crystal	method	result
Sm(0001) [P6_3/mmc] on Ba2PdF6(100) [Cmce]	r2SCAN+rVV10	shortest distance across the interface 2.17 Å; interfacial dipole energy -0.904 eV
ZrSi2(001) [Cmcm] on ZrSiO4(110) [I4_1/amd]	r2SCAN+rVV10	shortest distance across the interface 1.80 Å; interfacial dipole energy 0.258 eV
Cr2AlC(0001) [P6_3/mmc] on CdSe(10-10) [P6_3mc]	r2SCAN+rVV10	shortest distance across the interface 2.40 Å; interfacial dipole energy -0.283 eV
Fm-3m Ag(100) on Fd-3m MgRh2O4(100)	r2SCAN+rVV10	shortest distance across the interface 2.20 Å; interfacial dipole energy -1.12 eV
Ni2Si(001) [Pnma] on ZrO2(110) [Fm-3m]	r2SCAN+rVV10	shortest distance across the interface 1.75 Å; interfacial dipole energy 1.86 eV
Mo(100) [Im-3m] on SrTe(100) [Fm-3m]	r2SCAN+rVV10	shortest distance across the interface 2.79 Å; interfacial dipole energy 1.37 eV
PdCoO2(0001) [R-3m] on Si(111) [Fd-3m]	r2SCAN+rVV10	shortest distance across the interface 2.22 Å; interfacial dipole energy -0.126 eV
Ta(100) [Im-3m] on La2Sn2O7(100) [Fd-3m]	r2SCAN+rVV10	shortest distance across the interface 1.98 Å
Nb(100) [Im-3m] on SiC2N4(100) [Pn-3m], coincidence cell 3	r2SCAN+rVV10	shortest distance across the interface 1.99 Å
VB(010) [Cmcm] on Ni(111) [Fm-3m]	r2SCAN+rVV10	shortest distance across the interface 2.32 Å
Nb3Al2C(100) [P4_132] on TbN(100) [Fm-3m]	r2SCAN+rVV10	shortest distance across the interface 1.83 Å; interfacial dipole energy 1.37 eV
P63/mmc Re(10-10) on F-43m BP(100)	r2SCAN+rVV10	shortest distance across the interface 2.14 Å; interfacial dipole energy 0.185 eV